Calculated properties

We ran r²SCAN+D3(BJ)-ATM on RbLiZrF6 [P312, No. 149] (at the lattice parameters of CsLiZrF6) and found that its static relative permittivity is 6.8.

When AcZn2VN4 [I-42m] (+2% uniaxial strain along [001]) is calculated with GGA-PBEsol, the static relative permittivity is 22.9.

When Rb2CaCl2I2 [I4/mmm, No. 139] (under 4.5 GPa pressure) is calculated with GGA-PBEsol, the static relative permittivity is 6.2.

When CaCu2SiS4 [I-42m] is calculated with GGA-PBEsol, the static relative permittivity is 10.7.

When SrNiTeO6 [P312] is calculated with r²SCAN, the static relative permittivity is 9.9.

We ran r²SCAN+D3(BJ)-ATM on RbSc2Br7 [Cmmm, No. 65] and found that its static relative permittivity is 15.2.

When Rb2CdF2I2 [I4/mmm, No. 139] (biaxial ε_∥ = -0.5%, (001) plane) is calculated with r²SCAN, the static relative permittivity is 7.2.

When Zn2HfO4 [Cmmm, No. 65] is calculated with GGA-PBEsol, the static relative permittivity is 24.7.